* La2RuN3 (space group Immm), C substituting for N (next to 2 Ru), 1 in 15: HISS (remark: doubtful: the run may have ended in a false, metastable or unconverged electronic or spin state) density of states N(E) averaged over approximately EF ± 0.4 eV 0.262 states/eV per atom
* orthorhombic Mg2SiO4 (space group Cmc21, no. 36), Y-on-Mg substitution (Y_Mg) (4-fold site), 1-in-12 replacement: GGA-PBEsol substitutional energy 1.4 eV
* cubic In6Ga2PtO8 (space group Fm-3m, no. 225), Co-on-In substitution (Co_In), 1-in-12 replacement: r²SCAN total magnetic moment per cell 4 Bohr magnetons, maximum site-projected spin moment 2.775 Bohr magnetons
* GdScSb (space group P4/nmm): GGA-PBEsol length of lattice vector a 4.305 Å, c lattice constant 8.187 Å, crystal density 7.089 g/cm^3, mean distance to the closest neighbouring atom 3.064 Å, shortest nearest-neighbor distance 3.029 Å
* NiGaO3, film, in (001) orientation,, ~9 Å slab cut parallel to {0001} of the hexagonal parent structure, with Sc occupying the outermost Ga sites: HSE ionisation energy 7.7 eV
* In2Al3P2As3 (space group C2): r²SCAN (remark: doubtful) conduction-band effective mass 0.33 mₑ
* hexagonal Mg2Sc3Pd3 (space group P63/mcm, no. 193), neutral vacant Sc site (Vac_Sc), simulation box of 32 atoms: r²SCAN average outward movement of the atoms coordinating the defect site 0.018 Å, greatest distance moved by any host atom 0.104 Å
* cubic Cs2ThI6 (111) (space group Fm-3m, no. 225), 13.7 Å thick layer: PET-MAD-S 1.6 (machine-learned potential) surface formation energy 0.1 J/m^2
* tetragonal Cu4ZrS4 (001) (space group I-42m, no. 121), 10.7 Å thick layer: HSE surface formation energy 0.2 J/m^2
* cubic perovskite CsCdF3, Al-on-Cd substitution (Al_Cd), 1-in-7 replacement: r²SCAN length of lattice vector a 4.465 Å, average of the 6 shortest interatomic distances from the doping site 1.846 Å, ΔV_atom/V_atom -1.502 %
* orthorhombic Sr6AgIn (space group Fmmm, no. 69): r²SCAN length of lattice vector a 8.126 Å, unit-cell edge length b 8.131 Å, c lattice constant 21.14 Å, crystal density 3.559 g/cm^3, mean distance to the closest neighbouring atom 3.605 Å, mean separation ⟨d⟩ between indium and its 8 closest neighbors 3.452 Å
* cubic NbO (110) (space group Pm-3m, no. 221), 6.9 Å thick layer: r²SCAN surface formation energy 2.7 J/m^2
* trigonal Ca2Al2Se5 (space group P-3m1, no. 164), Te-on-Se substitution (Te_Se) (6-fold site), 1-in-20 replacement: r2SCAN+D3(BJ) length of lattice vector a 4.018 Å, c lattice constant 16.71 Å, average of the 6 shortest interatomic distances from the doping site 3.008 Å, ΔV_atom/V_atom 1.314 %
* Ti2ZrMoC4 (space group R3m), Lu substituting for Zr, 1 in 4: r²SCAN substitutional energy 0.8 eV
* Zr4Ta2Si3C2 (space group C2): r²SCAN crystal density 7.390 g/cm^3, mean distance to the closest neighbouring atom 2.381 Å, length of lattice vector a 6.349 Å, unit-cell edge length b 10.44 Å, c lattice constant 6.008 Å, angle β between the conventional lattice vectors a and c 109.5 deg
* monoclinic Hf4VS8Se2 (space group Cm, no. 8), nanosheet, 1-layer-thick film: HSE06+D3(BJ) net magnetic moment μ 0.1 Bohr magnetons per atom
* LiInSi2O6 clinopyroxene, Al-on-Si substitution (Al_Si), 1-in-8 replacement: HSE (remark: doubtful: it includes the strain energy of another functional's geometry) substitutional energy 3.0 eV
* Ge4S2SeTe (space group P21/m), (010) surface, 5.9 Å film: WC CBM depth below vacuum 4.2 eV
* Sr5Ge2Si (space group I4/mcm), neutral Ge vacancy, 32-atom cell: r²SCAN density of states N(E) averaged over approximately EF ± 0.4 eV 0.342 states/eV per atom
* cubic Y6In2N (111) (space group Fm-3m, no. 225), 22.1 Å thick layer: HSE density of states N(E) averaged over approximately EF ± 0.2 eV 0.728 states/eV per atom
* InGa2TeSe2 (space group Cm), sheet, 1 layer: rVV10 conduction-band effective mass 0.15 mₑ
* hexagonal SrCaNi4Sn2 (space group P-6m2, no. 187), Sb-on-Sn substitution (Sb_Sn), 1-in-8 replacement: r²SCAN substitutional energy -0.5 eV
* Si2SO3 (space group C2): GGA-PBEsol V/N 17 Å³ per atom
* tetragonal Y2Pd2Au (100) (space group P4/mbm, no. 127), 11.1 Å thick layer: r²SCAN surface formation energy 1.3 J/m^2
* orthorhombic HMnOCl (space group Cmc21, no. 36), Al-on-Mn substitution (Al_Mn), 1-in-8 replacement: r²SCAN length of lattice vector a 3.431 Å, unit-cell edge length b 6.017 Å, c lattice constant 10.30 Å, average of the 3 shortest interatomic distances from the doping site 1.866 Å, ΔV_atom/V_atom -1.886 %
* Ru2RhPt (space group P4mm): PET-MAD-S 1.6 (machine-learned potential) minimum optical phonon frequency ω_min at the Γ point (imaginary modes negative) 103.8 1/cm
* trigonal CdHg2ZnS4 (space group P3m1, no. 156): optB88-vdW (remark: doubtful: it includes the strain energy of another functional's geometry) enthalpy of formation -0.6 eV/atom
* Ni2PtF8 (space group C2/m), (001) surface, 12.5 Å film: GAM (remark: not the ground state) net magnetic moment μ 0.4 Bohr magnetons per atom
* TiWCoNi (space group Pmmm): GGA-PBEsol density of states N(E) averaged over approximately EF ± 0.4 eV 1.008 states/eV per atom
* tetragonal U2Fe2Sn (space group P4/mbm, no. 127): GGA-PBEsol enthalpy of formation -0.2 eV/atom
* AsSeCl, neutral Cl vacancy in a sheet, 36-atom cell: TASK (remark: doubtful) CBM depth below vacuum 4.8 eV
* SrCuP (space group P-6m2), (11-20) surface, 10.1 Å film: HSE (remark: doubtful: it includes the strain energy of another functional's geometry) surface formation energy 0.9 J/m^2